First-principles data

| formula | symmetry | case | functional | remark | result |
|---|---|---|---|---|---|
| ordered Ta0.75Nb0.25C | P3m1 | on the lattice of Ta3NbN4 | DFT-r2SCAN | - | electronic density of states near the Fermi level (within about 0.2 eV) 0.637 states/eV per atom |
| C2GeMn6Zn | P4/mmm | +6.75% shear strain between [100] and [001] | PW91 | - | electronic density of states near the Fermi level (within about 0.2 eV) 0.729 states/eV per atom; DOS spin polarization near E_F -40.35 %; highest spin moment of any atom 2.354 μ_B |
| VNbO4 | Cmmm | - | DFT-PBEsol | - | electronic density of states near the Fermi level (within about 0.2 eV) 0.560 states/eV per atom; DOS spin polarization near E_F 84.50 %; highest spin moment of any atom 1.800 μ_B |
| ordered Ta0.2Nb0.8N | R-3m | at 6 GPa | DFT-PBE | doubtful | electronic density of states near the Fermi level (within about 0.2 eV) 0.416 states/eV per atom |